{"formula": "MoIr5Pt3", "sg": "P4_2/mcm, #132", "xc": "DFT-r2SCAN", "density [g/cm³]": 20.67, "energy above competing phases [meV/atom]": 10, "cohesive energy [eV/atom]": 6.64, "states at Fermi level [per eV per atom]": 0.68}
{"formula": "ScMnP", "sg": "Pnma, #62", "xc": "DFT-r2SCAN", "density [g/cm³]": 4.73, "energy above competing phases [meV/atom]": 26, "cohesive energy [eV/atom]": 4.65, "states at Fermi level [per eV per atom]": 0.26}